Calculated properties

An ordered monolayer of the silanetriol C12H28O3Si (O-H* + R-Si(OH)3 → O-Si(OH)2R* + H2O, R = dodecyl) on hydroxyl-covered m-ZrO₂(1̄11) bearing 4.5 bridging OH/nm² (packing density 4.51 molecules/nm², 2 per supercell) was studied in optB88-vdW on rev-vdW-DF2 geometries (remark: not checked against measurements; the silanes aren't cross-linked; includes a rearrangement of the surface), where its reaction energy per molecule relative to the uncoated surface and gas-phase molecules (negative = favorable) equals -2.39 eV.
Interstitial Ti in Ni3Si (Pm-3m) was studied in optB86b-vdW on r2SCAN geometries (remark: not checked against measurements; it pushes an atom of Ni off its site), where its E_sol(Ti) vs. bulk Ti equals 2.75 eV.